DFT results

Formula, Case, Method, Remark, Result
bare W(110) surface, "reaction MoO2(acac)2 → MoO(acac)2* + O* (MoO2(acac)2 = bis(acetylacetonato)dioxomolybdenum) at a full inhibitor layer of butanethiol (bound by BuSH → C4H9S* + ½ H2; 6.1 per nm²), 1.48 nm² periodic slab, gas held at 10 Pa", transition-state theory on optB88-vdW//r²SCAN+rVV10, "not checked against measurements; from a constrained structure, not a true saddle; with estimated vibrations", Arrhenius activation energy of the reaction from the adsorbed state at 250 °C 5.78 eV; decadic logarithm of the rate coefficient in s⁻¹ for reaction out of the adsorbed state at 250 °C -46.6; log10 of the fraction of impinging molecules that react at 250 °C -57.7
"hydroxylated monoclinic ZrO2(-111), with 4.5 bridging OH per nm²", "reaction Ru(cymene)(chd) → Ru(cymene)* + chd (Ru(cymene)(chd) = (1,3-cyclohexadiene)(p-cymene)ruthenium), 1.33 nm² cell, gas at 10 Pa", transition-state theory on optB88-vdW//r²SCAN+rVV10, "r2SCAN+rVV10 missed its lab check on sticking probabilities; a higher saddle may lie on the way; a lower path may exist; an approximate top, which may be no true saddle; crowded by its periodic images; other bonds change too", Arrhenius activation energy of the reaction from the adsorbed state at 250 °C 2.28 eV; decadic logarithm of the rate coefficient in s⁻¹ for reaction out of the adsorbed state at 250 °C -7.7; log10 of the reverse rate constant in s⁻¹ at 250 °C 3.1; log10 of the fraction of impinging molecules that react at 250 °C -15.1